{"compound": "ordered Ga0.2Al0.8Sb", "space_group": "#44", "system": "temperature: 600", "method": "Boltzmann equation in r²SCAN+rVV10", "mean lattice thermal conductivity at 600 K by the Boltzmann equation in r2SCAN [W/(m K)]": 15.41, "lattice thermal conductivity in its worst direction at 600 K by the Boltzmann equation in r2SCAN [W/(m K)]": 13.74, "ratio of the best direction's lattice thermal conductivity to the worst's at 600 K by the Boltzmann equation in r2SCAN": 1.24, "mean width of the phonons, as a share of their frequency, at 600 K by the Boltzmann equation in r2SCAN [%]": 0.95}